{"compound": "BeZn4SeTe4", "space_group": "Imm2, No. 44", "method": "r²SCAN", "ρ_calc [g/cm3]": 5.471, "average distance from each atom to its closest neighbor [Å]": 2.512, "a-axis lattice constant [Å]": 4.191, "b lattice parameter [Å]": 21.09, "length of lattice vector c [Å]": 5.906, "average nearest-neighbor distance at the 4-coordinate Be site [Å]": 2.430}